According to DFT (r2SCAN), C16H15ClN2O6 (P-1, triclinic) has a r2SCAN gap without the coupling of 1.62 eV.

According to DFT (r2SCAN), Zr4CN (Imma, orthorhombic) has a volume of 16.8 Å³ per atom.

At the DFT (r2SCAN) level, Rh2LaB2 (Fddd, orthorhombic) shows an electrons per atom (filled shells, La 5d) of 1.9, a band centre from the Fermi level (filled shells, La 5d) of -3.14 eV, an electrons per atom (filled shells, La 4f) of 0.2, a band centre from the Fermi level (filled shells, La 4f) of -2.45 eV, an electrons per atom (filled shells, Rh 4d) of 8.1 and a band centre from the Fermi level (filled shells, Rh 4d) of -3.79 eV.

At the DFT (r2SCAN) level, AgZn2Ga3 (Fddd) shows a states at the Fermi level of 0.27 per eV per atom.

According to DFT (r2SCAN), Ni2YSi2 (I4/mmm, tetragonal) has a states at the Fermi level of 0.58 per eV per atom.

According to r²SCAN+rVV10, VNaK2S4 (Pmn2_1, orthorhombic) has an electron mass (along c) of 1.4 m_e, an electron mass (along a) of 2.1 m_e and an electron mass (along b) of 2.8 m_e.

At the DFT (r2SCAN) level, Au3RhY4 (P4/mmm, tetragonal) shows a unscreened plasma energy of free electrons of 5.30 eV, a least unscreened plasma energy over polarisations of 5.10 eV, a lowest plasmon of 11.35 eV, a plasmonic quality −ε1/ε2 at 633 nm of 0.68, a sunlight absorbed by an opaque piece of 38 % and a daylight through a 10 nm film of 55 %.

At the DFT (r2SCAN) level, V2CoPd (P4/mmm) shows a volume of 12.9 Å³ per atom.

According to r²SCAN+U, WMnLi4O6 (C2, monoclinic) has an electron mass (at 7° from the normal to the bc plane) of 1.8 m_e, an electron mass (along b) of 2.2 m_e and an electron mass (at 7° from c) of 2.6 m_e.

At the DFT (r2SCAN) level, Pt5Pd5Mo2 (C2/m, monoclinic) shows a nearest neighbours (Mo–Pt) of 2.69 Å, a nearest neighbours (Pt–Pt) of 2.69 Å, a nearest neighbours (Mo–Pd) of 2.73 Å and a nearest neighbours (Pd–Pt) of 2.73 Å.

According to DFT (r2SCAN), InSc6S4 (Cmcm, orthorhombic) has a plasma frequency of 2.20 eV, a rms Fermi velocity of 2.61 ×10⁵ m/s, a resistivity times mean free path of 29.9 ×10⁻¹⁶ Ω m², a lowest plasma frequency of 1.64 eV, a highest plasma frequency of 2.58 eV and a resistivity times mean free path along best axis of 22.3 ×10⁻¹⁶ Ω m².

According to r²SCAN+rVV10, La6P3SeS2 (C2/m, monoclinic) has an interband ε2 (0.5 eV) of 3.8, an interband ε2 (0.75 eV) of 1.6, an interband ε2 (1 eV) of 0.73, an interband ε2 (1.25 eV) of 0.36, an interband ε2 (1.5 eV) of 0.26 and an interband ε2 (2 eV) of 0.62.